Computed values

When NaLiMgF₄ [Imma] is calculated with r2SCAN, the b-axis electron effective mass is 0.64 m_0, the conduction-band effective mass along a is 0.64 m_0 and the effective electron mass in the c direction is 0.65 m_0. When TiGe₂F₈ [C2/m] is calculated with r²SCAN+U+rVV10, the cell volume per atom is 14.2 Å³ per atom. When LiNd4AuO8 [Cmmm] is calculated with r2SCAN, the enthalpy of formation is -2.92 eV per atom. When V₁₀Ga₆C [P3̄1m] is calculated with r2SCAN (remark: metallic, and in good metals electrons carry most of the heat), the B/G ratio is 1.56, the longitudinal sound velocity is 6.58 km s⁻¹, the sound velocity vT (shear mode) is 3.87 km s⁻¹, the average sound velocity is 4.29 km s⁻¹, the TD is 539 K and the lower limit of lattice thermal conductivity is 1.4 W/mK. We ran r²SCAN+rVV10 on NH₄Al(BH₄)₄ [Fddd] and found that its stiffness matrix element C44 is 6.4 GPa, its stiffness matrix element C55 is 6.9 GPa and its stiffness matrix element C66 is 5.9 GPa. We ran r2SCAN on SrCa₂Mg₂ [P4/mbm] and found that its imaginary part of the interband dielectric function at 3 eV is 3.9 and its imaginary part of the interband dielectric function at 5 eV is 2.3. We ran r2SCAN on SrCaLa₂Co [P4/mmm] and found that its imaginary part of the interband dielectric function at 0.5 eV is 64, its imaginary part of the interband dielectric function at 0.75 eV is 37, its imaginary part of the interband dielectric function at 1 eV is 34, its imaginary part of the interband dielectric function at 1.25 eV is 27, its imaginary part of the interband dielectric function at 1.5 eV is 18 and its imaginary part of the interband dielectric function at 2 eV is 15. When RbGeVSe3 [P21/m] is calculated with r²SCAN+rVV10, the density-of-states mass of conduction electrons is 6.2 m_0, the CB effective density of states at 300 K is 3.9e+20 cm^-3, the gap to the next-higher conduction band in the same spin channel is 0.00 eV, the separation between the spin-up and spin-down conduction band minima is 0.84 eV, the hole effective mass is 0.58 m_0 and the hole DOS mass mdh is 1.2 m_0. We ran r²SCAN+U on Li₂GaMoF₈ [Cmmm] and found that its effective electron mass in the c direction is 0.83 m_0, its b-axis electron effective mass is 1.3 m_0 and its conduction-band effective mass along a is 1.5 m_0. We ran r2SCAN on NaPa(AsO₄)₂ [I4̄m2] and found that its mn* parallel to the (001) plane is 18 m_0 and its effective electron mass in the c direction is 13 m_0. We ran r²SCAN+rVV10 on bcc Sb and found that its plasma energy ħω_p is 11.67 eV, its rms electron group velocity at EF is 15.3 ×10⁵ m/s and its ρλ is 5.59 ×10⁻¹⁶ Ω m². We ran r²SCAN+U on Sr₂CrOsO₆ [R3̄] and found that its average Bader volume per Sr atom is 15.3 Å3, its average Bader volume per Cr atom is 7.3 Å3, its average Bader volume per Os atom is 10.3 Å3 and its average Bader volume per O atom is 11.8 Å3.